DFT results

ThTc2Si2 (space group I4/mmm), Sn substituting for Si, under +1.6% of biaxial strain in the (001) plane (on the ordered crystal's own axes), 1 in 10; r²SCAN; density of states within about 0.4 eV of the Fermi level: 0.853 states/eV per atom
CoNiSi4 (space group R-3m, rhombohedral); GGA-PBEsol; density of states within about 0.4 eV of the Fermi level: 0.191 states/eV per atom
AlIn2P3 (space group P-3m1, trigonal), neutral P vacancy defect (VP) (next to 3 Al and 3 In), 24-site supercell; GGA-PBEsol; density of states within about 0.4 eV of the Fermi level: 0.307 states/eV per atom
HfSi8Ti3 (space group C222, orthorhombic); r²SCAN; density of states within about 0.4 eV of the Fermi level: 0.308 states/eV per atom
Au2InSbSn2 (space group P-4m2, tetragonal), neutral Sn on the Sb site (SnSb), 24-site supercell; GGA-PBEsol; density of states within about 0.4 eV of the Fermi level: 0.407 states/eV per atom
IrPd2Ni3Si3 (space group Amm2); GGA-PBEsol; density of states within about 0.4 eV of the Fermi level: 0.400 states/eV per atom; energy of mixing from PdNiSi and IrNiSi in the P-62m structure: 0.546 meV/atom
Ru2ScSi2Ta (space group Pmn2_1, orthorhombic); r²SCAN; density of states within about 0.4 eV of the Fermi level: 0.445 states/eV per atom
Co4NiSi10 (space group P-1, triclinic); r2SCAN+rVV10; density of states within about 0.4 eV of the Fermi level: 0.271 states/eV per atom
C2Hf2N2TiZr (space group P4/mmm, tetragonal), neutral Ti vacancy defect (VTi), 32-site supercell; r²SCAN; density of states within about 0.4 eV of the Fermi level: 0.189 states/eV per atom
GePdPt7Si7 (space group P1, triclinic); GGA-PBE; density of states within about 0.4 eV of the Fermi level: 0.259 states/eV per atom
C2GeSi3 (space group P3m1, trigonal), Sb atom occupying a Ge lattice site (SbGe), 1 of 4 replaced; r²SCAN; density of states within about 0.4 eV of the Fermi level: 0.184 states/eV per atom
Mo3ReS8 (space group Pmm2, orthorhombic); PBE+rVV10L; density of states within about 0.4 eV of the Fermi level: 0.240 states/eV per atom
MoN2Ta (space group P-3m1, trigonal); MS2; density of states within about 0.4 eV of the Fermi level: 0.388 states/eV per atom
Bi3Pt2 (space group P6_3/mmc, hexagonal); GGA-PBEsol; density of states within about 0.4 eV of the Fermi level: 0.496 states/eV per atom
C3GeSi4 (space group P-43m, cubic); r²SCAN (remark: doubtful); density of states within about 0.4 eV of the Fermi level: 0.084 states/eV per atom
MnW3 (space group Fm-3m, cubic); GGA-PBEsol; density of states within about 0.4 eV of the Fermi level: 0.900 states/eV per atom; spin polarisation near the Fermi level: 30.18 %; largest spin moment on one atom: 0.832 μB